compound & symmetry & system & functional & result \\
\hline
SnAuLi₂ & F-43m & at a pressure of 4.5 GPa & PBEsol+D3(BJ) & electronic DOS in a window of about ±0.2 eV centered on the Fermi energy 0.225 states/eV per atom; average electron speed at the Fermi level 11.27 10⁵ m/s \\
scandium tantalate (ScTaO₄) & P-4m2 & lattice fixed to that of YTaO₄ & PBEsol & m_h* (harmonic average over directions) 1.498 m_e \\